transition-state theory on optB88-vdW//r2SCAN+rVV10 run on amorphous SiO2 with 4.1×10¹⁴ OH/cm², reaction O-[C3H9Si]* + CoCp2 → O-Co(C5H5)* + [C3H9Si]C5H5 (CoCp2 = bis(cyclopentadienyl)cobalt) at a full inhibitor layer of (dimethylamino)trimethylsilane (bound by SiMe3(NMe2) + H* → SiC3H9* + C2H7N; 2.8 per nm²), less one molecule per cell,, surface cell area 1.45 nm², p = 10 Pa (remark: not checked against measurements; a structure isn't fully relaxed; from a constrained structure, not a true saddle; one patch of a glass that a learned potential made; the slab has a lower form; with estimated vibrations) finished: log10 of the surface reaction rate constant relative to the adsorbed state, k in s⁻¹, T = 250 °C = -19.4
hybrid DFT (HSE06) run on single F-for-O substitution in an amorphous oxide with cation composition In:Ga:Zn = 2:1:1, averaged across sites, E_F at the CBM, relative to half the F2 and half the O2 energies (remark: a learned potential made the glass; not checked against measurements; some sites trap no further electrons) finished: formation energy in charge state +1 = -0.87 eV
r2SCAN ΔSCF on r2SCAN+rVV10 geometries run on hydrogen-passivated Si(100)-2×1 surface with a single H on every dimer atom, C atom (in C4H9O; bonded to 3 H and C) of reacted butanal (turned into C4H9O (with H from the slab, on Si)), surface coverage 0.85 nm⁻² (remark: other products may be lower) finished: C 1s core ionization energy (relative to the vacuum level of the surface with no adsorbate, calibrated using one experimental peak) = 289.47 eV
r2SCAN+rVV10 run on BCl3 adsorbed on hydroxylated monoclinic ZrO2(-111), with 4.5 bridging OH per nm², coverage 0.75 per nm², intact (remark: a bond of the surface opens) finished: net charge of the adsorbed species by Bader partitioning = 0.03 e, ΔE_vac on adsorption = 0.33 eV
r2SCAN+rVV10 run on TaCl5/a-InGaZnO4, clean amorphous surface, intact molecule, surface coverage 0.86 nm^-2 (remark: partly dissociated, with a bond stretched by over 18%; one small patch, and a learned potential made the glass; a bond of the surface opens) finished: d_min(Cl_ads-Zn_surf) = 2.31 angstrom, d_min(Cl_ads-Ga_surf) = 2.21 angstrom, d_min(Ta_ads-O_surf) = 1.83 angstrom, largest change in Ta-Cl bond length on adsorption = 0.443 angstrom
DFT (PBEsol) run on Co_Mo substitutional defect at the (112) symmetric [1-10]-tilt grain boundary in C11b MoSi2, 0.82 nm² per solute atom (remark: not checked against measurements) finished: Rice-Wang embrittlement energy per solute atom, signed negative for embrittlers and positive for cohesion enhancers, solute at its lowest-energy site on either fracture surface = -1.46 eV
DFT (r2SCAN) run on non-crystalline In–Ga–Zn oxide with [In]:[Ga]:[Zn] = 2:3:1, O atom (bonded to 2 In and 1 Ga; 3.16 Å from the defect) (the higher in coupling of 2 such) at interstitial H (charge +1; as a hydroxyl; nearest metals In at 2.7 Å, In at 2.8 Å, In at 2.9 Å, In at 2.9 Å and In at 3.0 Å) (remark: such values missed their lab check; a learned potential made the glass) finished: ¹⁷O QCC (C_Q) = 6.25 MHz, electric-field-gradient (EFG) asymmetry η = 0.28
r2SCAN+rVV10 run on non-polar orthorhombic (Pbcn) HfO2 with Zr on 25% of the cation sites, with the dopants filling adjacent cation planes in turn, normal to the polar phase's c axis, stress-free, Hf24Zr8O64 cell finished: average QTAIM atomic charge of Zr = 2.71 e, average QTAIM atomic charge of Hf = 2.74 e, average QTAIM atomic charge of O = -1.37 e
ωB97M-V/SMD//B3LYP-D4 with no outer waters run on [Sn(NH3)(H2O)5]²⁺ dissolved in water, distorted pentagonal pyramidal, singlet finished: Sn–N(ammine) Wiberg bond order = 0.48, smallest Wiberg bond order among the Sn–OH2 bonds = 0.19, max. WBI(Sn–OH2) = 0.21
HSE06 on r2SCAN+rVV10 geometries run on antipolar orthorhombic (Pbca) Hf0.5Zr0.5O2 with Gd on 3.12% of the cation sites, Sc on 3.12% of the cation sites and compensating vacancies on 1.56% of the O sites, stress-free, one quasi-random Hf15Zr15GdScO63 cell (remark: not checked against measurements; 4f levels left out) finished: highest occupied electronic level measured from that of the polar Pca2_1 structure, with energies lined up at the anions = -0.09 eV, ΔE_CBM vs polar Pca21 phase (anion alignment) = 0.13 eV
DFT (r2SCAN) run on β-Si3N4, (O_i + B_Si) complex, charge state -1 finished: Q_Si (Bader, single atom at r = 3.8 Å from the defect centre) = 3.08 e, Q_N (Bader, single atom at r = 3.9 Å from the defect centre) = -2.30 e
hybrid DFT (HSE06) run on InAs, Si_In, μ_i = μ_i(pure element) for every species (remark: not checked against measurements) finished: midgap formation energy = 0.47 eV, most stable charge state with the Fermi level at midgap = 1 e, defect formation energy at the valence band maximum (q = +1) = 0.26 eV
transition-state theory on optB88-vdW//r2SCAN+rVV10 run on bare TiN(100), reaction InCp → In* + C5H5* (InCp = (cyclopentadienyl)indium), 1.16 nm² cell, gas at 10 Pa (remark: r2SCAN+rVV10 missed its lab check on sticking probabilities; a lower path may exist) finished: log10(k_rev/s⁻¹) at 250 °C = 5.1
r2SCAN on HSE06 geometries run on 4H-SiC in P63mc, No. 186, (Va_Si + N_C) complex, 4H polytype, charge -1, spin 1, on the hexagonal site of C and the quasi-cubic site of Si, about Cs symmetry, nucleus: C with 3 Si at 1.82 to 1.84 Å, with the most spin, mean of 2 alike finished: spin density integrated over the atom's Voronoi cell = 0.551 electrons
DFT (PBEsol) run on fcc-Rh(111)/bcc-Ta(110)/fcc-Rh(111) double interface enclosing 4 atomic planes of Ta, layers named in order from the bottom, domain matching 11:9:11 in surface cells, strain within 0.4%, close-packed rows offset in azimuth by 5° then 5° relative to the preceding layer, two leads crystallographically aligned (remark: the same calculation in r2SCAN missed its lab check; an idealized interface) finished: adhesion energy per unit area between the Ta and the upper Rh = 5.74 J/m2
DFT (r2SCAN) run on amorphous indium gallium oxide with an atomic In:Ga ratio of 1:2, H atom (neighbours In at 1.75 Å (which has 5 O), In at 1.98 Å (4 O); nearest O at 2.38 and 2.54 Å) at interstitial H (charge -1; as H on metal; nearest metals In at 1.8 Å, In at 2.0 Å, Ga at 2.8 Å, In at 3.0 Å and In at 3.6 Å) (remark: such values missed their lab check, which had only other elements; a learned potential made the glass; usually not the lowest form at this charge; includes a lasting rearrangement of the glass) finished: ²H C_Q = 0.080 MHz, electric-field-gradient (EFG) asymmetry η = 0.11
r2SCAN + T-matrix and Boltzmann transport run on GaN, Ti_Ga, +1 charge state, 1 × 10²⁰ defects per cm³, excluding phonon scattering by free carriers (remark: this method missed its lab check on dopants that give free carriers; the defect's scattering is probably a little low) finished: average rate of phonon scattering by defects at 1 THz from bond-stiffness changes alone = 0.023 ns⁻¹, average rate of phonon scattering by defects at 1.5 THz from bond-stiffness changes alone = 0.12 ns⁻¹, average rate of phonon scattering by defects at 2 THz from bond-stiffness changes alone = 0.35 ns⁻¹, average rate of phonon scattering by defects at 3 THz from bond-stiffness changes alone = 1.5 ns⁻¹, average rate of phonon scattering by defects at 4 THz from bond-stiffness changes alone = 4.1 ns⁻¹, average rate of phonon scattering by defects at 6 THz from bond-stiffness changes alone = 13 ns⁻¹
PBE0-D3(BJ)//ωB97X-D3(BJ) run on gas-phase protolysis Rh(cod)Cp + CH3OH → Rh(CH3O)(cod) + CpH, cod: 1,5-cyclooctadiene (remark: the same calculation in ωB97M-V missed its lab check on activation energies; the saddle lies below the separated products) finished: ΔH‡(298 K) relative to separated reactants on the singlet surface = 103.3 kJ/mol
rev-vdW-DF2//r2SCAN+rVV10 run on (100) HfF4, ligand transfer F* + TiCl4 → Cl* + TiFCl3, which hands Cl to a top Hf atom (originally bonded to 6 F), 1.52 nm² surface cell (remark: not checked against measurements) finished: E_ads before reaction (negative = bound) = -0.60 eV, ΔE_rxn (separated reactants → separated products) = 0.05 eV, reaction energy to the adsorbed products, referenced to the separated reactants, excluding desorption = -0.30 eV, desorption energy of the product molecule = 0.35 eV
hybrid DFT (HSE06) run on wz-AlN:Zn,Ta with 4.17% Zn and 2.08% Ta as percentages of all cation sites, no applied stress, one SQS realization with cell contents Al45Zn2TaN48 (remark: the same calculation in r2SCAN+rVV10 missed its lab check) finished: squared thickness-mode coupling factor k_t² = 7.5 %
r2SCAN+rVV10 run on parallel bilayer of BN with its upper layer shifted 5/12 of the cell's long diagonal from Ab Ab stacking, under a vertical pressure of 1 GPa, sites lettered from the bottom, anions in capitals, Ab Bc is at 1/3 (remark: not checked against measurements) finished: energy (enthalpy) relative to Ab Bc stacking = 3.18 meV per unit cell, interlayer spacing d (between the facing atomic planes) = 3.229 angstrom, electrostatic potential offset between vacuum plateaus (top minus bottom) = 98.0 mV
ωB97X-D3(BJ) run on gaseous MoH(OSiH3)(MeCp)(CO)(NO) finished: dipole moment = 4.45 D
ωB97M-V without VV10//ωB97X-D3(BJ) run on gaseous BiI2, name: bismuth diiodide finished: dipole moment = 2.63 D
rev-vdW-DF2 run on Al/Co-terminated CoAl(110) with one Co atom 2.1 Å below the surface replaced by Cu (remark: this method missed its lab check on pure metals) finished: reaction energy for substituting Cu for Co, consuming solid Cu and forming ferromagnetic solid Co = 0.57 eV, energy of segregation from the corresponding site 4.1 Å deep to this site (negative if favorable) = -0.43 eV
HISS run on oxygen vacancy (V_O) in amorphous gallium zinc oxide with Ga:Zn = 2:1, 168-atom supercell, sample 8, E_F at the CBM, referenced to ½O2 (remark: a learned potential made the glass; not checked against measurements; corrected for the glass's own relaxation) finished: formation energy at the most stable site in charge state +2 = 4.66 eV
G0W0@r2SCAN + r2SCAN relaxation energies run on YAl3N4 in Cm, No. 8, Ni_Y, chemically ordered alloy (remark: less sure for a partly filled d or f shell; a charge may not be stable; the carriers may be the host's own; the host's gap may be too narrow; not converged with the cell's size; not checked against measurements) finished: triple donor level (3+/2+) above E_v = 0.20 eV
scalar-relativistic Hartree-Fock run on an isolated pair of neutral Mn and Sb atoms, lowest electronic state found, classical scattering by the repulsive part of the potential, by centre-of-mass energy (remark: not checked against measurements) finished: momentum-transfer cross section at 100 eV = 4.72 Å², momentum-transfer cross section at 300 eV = 2.87 Å², momentum-transfer cross section at 1000 eV = 1.48 Å², momentum-transfer cross section at 3000 eV = 0.779 Å²
ωB97M-V//ωB97X-D3(BJ) run on gaseous Ir(SiH3)(CO)2, name: dicarbonyl(silyl)iridium finished: Ir 5d contribution to the hole orbital after ionisation without geometry relaxation = 77 %, Ir 6s contribution to the hole orbital after ionisation without geometry relaxation = 14 %, RMS radius of the orbital vacated by vertical ionization = 1.3 angstrom
B3LYP-D4/C-PCM run on first transition state in the aqueous cleavage of the Si-C bond of Si(OH)3-CH2NH2 (a cluster model of a low-k film, as made or after a plasma) by acid hydrolysis with H3O⁺, 3 further explicit waters, etchant at 1 mol/L, associative path; at this point: Si-O forms finished: silicon–carbon separation along the bond to the leaving group = 1.888 angstrom, magnitude of the imaginary wavenumber = 104 cm-1, incipient Si–O bond length = 2.263 angstrom, ∠(incoming group···central atom–leaving group) = 79 °
r2SCAN+rVV10 run on wurtzite-phase Al0.67Sc0.33N(0001) layer between two platinum (111) contacts held at the same potential, single-domain film of 8 cation layers, minority cations ordered in zigzag chains, sharp interfaces, fcc Pt electrodes strained to the film lattice (remark: the same calculation in HSE06 missed its lab check) finished: electron barrier height for polarization directed away from the interface = 1.87 eV, n-type Schottky barrier with polarisation pointing towards the interface = 2.22 eV, depth of the valence-band maximum below the electrode Fermi level (P away from the interface) = 1.47 eV, p-type SBH (polarization into the interface) = 1.12 eV
rev-vdW-DF2 run on CH2CHCHC adspecies on the Si termination of NbSi2(10-12) (remark: this method missed its lab check) finished: formation energy w.r.t. CH4(g) + H2(g) = 3.68 eV
optB88-vdW on rev-vdW-DF2 geometries run on bare Ta(110), ordered monolayer of the thiol C4H10S (R-SH → RS* + ½ H2, R = butyl), 4.35 molecules per nm², 1 per cell (remark: this kind of calculation missed its lab check; such changes were mostly too negative; noisy by about 0.05 eV) finished: WF shift vs. uncoated substrate = -2.39 eV